{"compound": "PtCdPb", "system": "(110) film, about 9 Å thick", "method": "PBEsol", "electronic density of states near the Fermi level (within about 0.2 eV) [states/eV per atom]": 0.466}
{"compound": "Y₃Au₃Sb₄", "space_group": "I-43d", "system": "neutral Vac_Y center, 40-atom cell, chemical potentials of the pure elements", "method": "r2SCAN", "defect formation enthalpy ΔHf [eV]": 4.6}